orthorhombic GeS, two-dimensional (2D) nanosheet, 2L; rev-vdW-DF2; cleavage energy: 0.52 J/m2
trigonal V$_{2}$N$_{3}$ in P$\bar{3}$m1, Mn dopant on a vanadium site, site fraction 1/14; DFT-r2SCAN (remark: doubtful); substitution energy: 1.94 eV